DFT results

Q: What does r²SCAN give for tetragonal NaLi$_{5}$Sn$_{2}$ (space group P4/mmm)?
A: The density is 3.20 g/cm³, the energy above competing phases is 28 meV/atom, the cohesive energy is 2.31 eV/atom and the states at Fermi level is 0.38 per eV per atom.

Task: estimate the r²SCAN result for trigonal CsSrBiO$_{3}$ (space group P3).
Answer: density 5.83 g/cm³, energy above competing phases -10 meV/atom and cohesive energy 4.20 eV/atom

Q: What does r²SCAN give for tetragonal BaMg$_{3}$TiN$_{4}$ (space group I4$_{1}$/a)?
A: The net moment is 0.00 μB per atom.

Task: estimate the GGA-PBEsol result for rhombohedral NaCo(CO3)2 (space group R-3, rhombohedral).
Answer: density 3.47 g/cm³